Computed values

MgW2Ir3 in P4/mmm; DFT (r2SCAN); elastic constant (C11) 546 GPa; elastic constant (C12) 93.8 GPa; elastic constant (C13) 166 GPa; elastic constant (C33) 324 GPa; elastic constant (C44) 176 GPa; elastic constant (C66) 101 GPa
antiperovskite SnFe3N; DFT (r2SCAN); bulk modulus 144 GPa
CoMnLaC2 in I-4m2; DFT (r2SCAN); largest spin moment within a sphere 1.81 μB
Mn3Sc2Si in P63/mmc; DFT (r2SCAN); field gradient Vzz (Sc) -1.44 ×10²¹ V/m²; field gradient's asymmetry (Sc) 0.90; quadrupole coupling size (Sc) 7.68 MHz; highest NQR line (Sc) 1.50 MHz; field gradient Vzz (Mn) 3.40 ×10²¹ V/m²; field gradient's asymmetry (Mn) 0.82
Fe14VGe in Cmmm; DFT (r2SCAN); mean Bader basin volume (V) 10.2 Å³; mean Bader basin volume (Fe) 11.8 Å³; mean Bader basin volume (Ge) 15.0 Å³
AgGdSe2 in I41md; hybrid DFT (HSE06); theoretical band gap 1.45 eV
VAlTe2O8 in P21/c; r2SCAN+rVV10; mean electron mass 3.10 m_e
Rh5BaP2 in Immm; DFT (r2SCAN); electrons per atom (filled shells, Ba 5p) 5.9; band centre from the Fermi level (filled shells, Ba 5p) -12.95 eV; electrons per atom (filled shells, Rh 4d) 8.3; band centre from the Fermi level (filled shells, Rh 4d) -2.51 eV; electrons per atom (filled shells, P 3p) 3.4; band centre from the Fermi level (filled shells, P 3p) -5.27 eV